Computed values

reaction Ir(C2H4)2(acac)* → Ir(CH3C(O)CC(CH3)O)(C2H4)2* + H* on Ir(111) precovered with 7.4 O per nm², 1.61 nm² cell, acac: acetylacetonate
functional: optB88-vdW//rev-vdW-DF2
remark: the same calculation in rev-vdW-DF2 missed its lab check on clean surfaces' barriers
forward activation barrier from the adsorbed reactant: 1.47 eV
apparent activation energy relative to the gas-phase reactant: -0.20 eV

AlH<sub>3</sub>(N(CH<sub>3</sub>)<sub>3</sub>)* dissociation to AlH<sub>3</sub>* and N(CH<sub>3</sub>)<sub>3</sub>* on a ruthenium (0001) surface precovered with 5.9 Cl nm⁻², periodic surface cell of 1.02 square nanometres
functional: RPBE//rev-vdW-DF2
remark: the barrier may be too high, as the path starts above the reactants' lowest state
forward activation barrier from the adsorbed reactant: 1.53 eV
apparent activation energy relative to the gas-phase reactant: -0.60 eV
transition-state energy relative to that on the clean surface, both referenced to the gas phase: 1.23 eV

loss of one F atom from adsorbed MoO<sub>2</sub>F<sub>2</sub> to the Mo(110) surface, leaving MoO<sub>2</sub>F* and F*, at a CO precoverage of 10.7 per nm², periodic surface cell of 1.12 square nanometres
functional: rev-vdW-DF2
remark: this method missed its lab check on clean surfaces' barriers; the barrier may be too high, as the path starts above the reactants' lowest state; the layer rearranges into a higher form than its reference, and a lower one may exist
forward activation barrier from the adsorbed reactant: 1.42 eV
transition-state energy relative to that on the clean surface, both referenced to the gas phase: 2.59 eV

reaction SiH3N(CH3)2* → SiH2N(CH3)2* + H* on Si-terminated IrSi(011) (axes b < a < c) precovered with 3.8 N(CH3)2 per nm², periodic surface cell of 1.57 square nanometres
functional: rev-vdW-DF2
remark: this method missed its lab check on clean surfaces' barriers; the layer rearranges into a higher form than its reference, and a lower one may exist; it may split as it lands
forward activation barrier from the adsorbed reactant: 0.29 eV